First-principles data

According to DFT-LDA, chalcopyrite CuBSe2 has a volume of 16.1 Å³ per atom.
According to HISS, the Zr-Cu-Al compound ZrCuAl5 [No. 123] has a calculated band gap of 0.00 eV.
At the r²SCAN level, AlGaSSe2 [No. 9] (remark: doubtful) shows a mean electron effective mass of 0.30 electron masses.
At the GGA-PBEsol level, the Sc-Pd-Ni compound ScPdNi4 [No. 216] (+1.5% axial strain in the [110] direction) shows a density of states within about 0.2 eV of the Fermi level of 1.157 states/eV per atom, an energy relative to the unstrained cell of 1.998 meV/atom and a uniaxial stress, positive in tension of 3.348 GPa.